DFT results

At the r2SCAN+rVV10 level, the Mo(110)/w-Al0.67Sc0.33N(0001)/Mo(110) capacitor in short circuit (8 cation planes thick, ordered alloy with zigzag chains of the rarer cation, bcc Mo strained to fit the film, single domain, with Mg in place of all the outermost cations at its top interface, polarized away from the top interface, at the interface that the polarization points toward) (remark: not checked against measurements) shows a distance from the film's outermost cations to the electrode's first plane of 2.58 Å, a buckling of the electrode's first plane of 0.42 Å, a Bader charge of the nearer half of the electrode of -3.15 e/nm², a mean Bader charge of the film's outermost N of -2.22 e and a greatest height of the film's N beyond its outermost cations of -0.33 Å.